We ran TASK on a Si vacancy near the interface of SiO2 on Si(111) (0.7 Å into the Si from interface 2, at a site bonded to 1 O + 3 Si) (remark: one site in one model; one charge is only metastable; a nearby site is lower; a lower state of another sort isn't counted; the defect moves or rebonds away from this site; the same calculation in HSE06 missed its lab check) and found that its transition level above valence band of Si (+2/+1) is -1.22 eV.
When V_O near an interface of HfO2/SiO2/Si(110) (1.2 Å into the amorphous SiO2 from interface 1, the upper (110) face of Si against SiO2, at a site bonded to 2 Si) is calculated with HISS (remark: one site in one model; a metastable level in HSE06; not converged with the cell's size; the same calculation in HSE06 missed its lab check), the transition level above valence band of Si (+2/+1) is 0.27 eV.